Calculated properties

compound; space group; case; theory; remark; formation energy from the elements [eV per atom]
Fr3CuAg2As2; C2/m; -; HSE06; -; -0.34
hexagonal PtCu6In intermetallic; P-6m2; -; TPSS; doubtful: it includes the strain energy of another functional's geometry; -0.06
orthorhombic GaAl4PAs4; Imm2; -; PBEsol; -; -0.43
Sr3Cd2SnGe; C2/c; -; GAM; doubtful: it includes the strain energy of another functional's geometry; -0.08
monoclinic W5Ag3 intermetallic; C2/m; -; LDA; doubtful: it includes the strain energy of another functional's geometry; 0.63
monoclinic copper indium tin antimonide Cu4In2SnSb; Pm; -; HSE06; -; 0.01
trigonal Hf5Mo4 intermetallic; P-3m1; -; PET-OMat-S (machine-learned potential); -; -0.03
Sn2STe; P4/mmm; -; r2SCAN; -; -0.24
monoclinic Ag4Sn intermetallic; C2/m; -; PBEsol+D3(BJ); doubtful: it includes the strain energy of another functional's geometry; -0.03
monoclinic potassium aluminum gallium selenide K2AlGaSe4; C2; C2 ordering, 33% unlike pairs; AM05; doubtful: it includes the strain energy of another functional's geometry; -1.08
orthorhombic lithium cobalt nitride Li4CoN2; Immm; -; PET-OMat-S (machine-learned potential); -; -0.33
cubic NiRhAl2 intermetallic; Fm-3m; -; LDA; -; -0.86